{"formula": "RhMgAgH6", "sg": "F-43m", "xc": "r²SCAN", "orientationally averaged effective hole mass (harmonic average) [m0]": 0.877}
{"formula": "Hg3Al3S3I2Br", "sg": "P31m", "xc": "SOGGA", "orientationally averaged effective hole mass (harmonic average) [m0]": 0.539, "GH [GPa]": 10.73, "Young's modulus E in the Hill approximation [GPa]": 27.18, "largest normal-mode wavenumber at the simulation cell's Brillouin-zone center [cm-1]": 474.2, "HgAlSBr–HgAlSI mixing energy (P3m1 endmembers as reference) [meV/atom]": -5.083, "νH": 0.267}
{"formula": "Zr3Si3N8", "sg": "R-3m", "xc": "optB86b-vdW", "orientationally averaged effective hole mass (harmonic average) [m0]": 0.646, "Si3N4–Zr3N4 mixing energy (Fd-3m endmembers as reference) [meV/atom]": 288.0}
{"formula": "Al2GaAs2Sb", "sg": "Pm", "xc": "r²SCAN", "orientationally averaged effective hole mass (harmonic average) [m0]": 0.206}
{"formula": "KRb3Br4F4", "sg": "Amm2", "xc": "PBEsol", "orientationally averaged effective hole mass (harmonic average) [m0]": 2.184, "GH [GPa]": 8.18, "Young's modulus E in the Hill approximation [GPa]": 21.82, "largest normal-mode wavenumber at the simulation cell's Brillouin-zone center [cm-1]": 299.7, "KBrF–RbBrF mixing energy (I4/mmm endmembers as reference) [meV/atom]": 2.993, "νH": 0.333}
{"formula": "HgCaBr2", "sg": "R-3m", "xc": "PBEsol", "orientationally averaged effective hole mass (harmonic average) [m0]": 1.715, "GH [GPa]": 4.51, "Young's modulus E in the Hill approximation [GPa]": 11.44, "elastic stiffness coefficient c11 [GPa]": 23.82, "elastic stiffness coefficient c12 [GPa]": 5.84}
{"formula": "Sc2Hg2Au2TeS5", "sg": "P1", "xc": "BEEF-vdW", "orientationally averaged effective hole mass (harmonic average) [m0]": 1.459}
{"formula": "Hf2SnPtS8", "sg": "P3m1", "xc": "r2SCAN+rVV10", "orientationally averaged effective hole mass (harmonic average) [m0]": 1.919}
{"formula": "Sr2Ba4Te5S", "sg": "Cm", "xc": "PBEsol", "orientationally averaged effective hole mass (harmonic average) [m0]": 0.395, "GH [GPa]": 19.82, "Young's modulus E in the Hill approximation [GPa]": 49.97, "largest normal-mode wavenumber at the simulation cell's Brillouin-zone center [cm-1]": 169.8, "Ba2SrS3–Ba2SrTe3 mixing energy (P-3m1 endmembers as reference) [meV/atom]": 23.32, "νH": 0.260}
{"formula": "V2HfSrO8", "sg": "C2/m", "xc": "rSCAN", "orientationally averaged effective hole mass (harmonic average) [m0]": 2.197}
{"formula": "CaSrCs2Br6", "sg": "Fm-3m", "xc": "PBEsol", "remark": "doubtful", "orientationally averaged effective hole mass (harmonic average) [m0]": 1.430}
{"formula": "Ga2Ge2O7", "sg": "Fd-3m", "xc": "r2SCAN+D3(BJ)", "remark": "doubtful", "orientationally averaged effective hole mass (harmonic average) [m0]": 1.585}
{"formula": "MgRbAsBr6", "sg": "P312", "xc": "LDA", "remark": "doubtful", "orientationally averaged effective hole mass (harmonic average) [m0]": 5.093}
{"formula": "HgSr2O3", "sg": "R-3m", "xc": "PBEsol", "orientationally averaged effective hole mass (harmonic average) [m0]": 1.169, "GH [GPa]": 17.24, "Young's modulus E in the Hill approximation [GPa]": 48.01, "elastic stiffness coefficient c11 [GPa]": 102.6, "elastic stiffness coefficient c12 [GPa]": 44.63}
{"formula": "Sc2O2Se", "sg": "P-3m1", "xc": "MS-PBEl", "orientationally averaged effective hole mass (harmonic average) [m0]": 0.521}
{"formula": "CuSbS4", "sg": "C2/c", "xc": "AK13", "remark": "doubtful", "orientationally averaged effective hole mass (harmonic average) [m0]": 2.606}
{"formula": "Na2YScSe4", "sg": "P2/m", "xc": "HSE06", "orientationally averaged effective hole mass (harmonic average) [m0]": 0.412, "GH [GPa]": 28.11, "Young's modulus E in the Hill approximation [GPa]": 69.32, "νH": 0.233, "longitudinal sound speed in the polycrystalline material [km/s]": 4.373, "shear sound speed (polycrystalline) [km/s]": 2.581}
{"formula": "Lu4N2O3", "sg": "C2/m", "xc": "PBEsol", "orientationally averaged effective hole mass (harmonic average) [m0]": 2.173, "GH [GPa]": 68.19, "Young's modulus E in the Hill approximation [GPa]": 175.0, "νH": 0.283, "longitudinal sound speed in the polycrystalline material [km/s]": 4.740}
{"formula": "CaAsPN4", "sg": "Cc", "xc": "PBEsol", "orientationally averaged effective hole mass (harmonic average) [m0]": 1.640, "GH [GPa]": 47.51, "Young's modulus E in the Hill approximation [GPa]": 119.5, "largest normal-mode wavenumber at the simulation cell's Brillouin-zone center [cm-1]": 1028, "CaP2N4–CaAs2N4 mixing energy (Cc endmembers as reference) [meV/atom]": 12.3, "νH": 0.258}
{"formula": "AgRbCsCl7", "sg": "I-4m2", "xc": "TM", "orientationally averaged effective hole mass (harmonic average) [m0]": 0.625}
{"formula": "MgCaSe2", "sg": "R-3m", "xc": "AM05", "orientationally averaged effective hole mass (harmonic average) [m0]": 0.383}
{"formula": "AuCs2H5", "sg": "I4mm", "xc": "PBEsol", "orientationally averaged effective hole mass (harmonic average) [m0]": 1.263, "GH [GPa]": 5.08, "Young's modulus E in the Hill approximation [GPa]": 13.33, "elastic stiffness coefficient c11 [GPa]": 17.93, "elastic stiffness coefficient c12 [GPa]": 7.96}
{"formula": "AuRb2I", "sg": "R-3m", "xc": "PBEsol", "remark": "doubtful", "orientationally averaged effective hole mass (harmonic average) [m0]": 4.944}
{"formula": "TiW2O8", "sg": "P-3m1", "xc": "vdW-DF-C09", "orientationally averaged effective hole mass (harmonic average) [m0]": 3.753}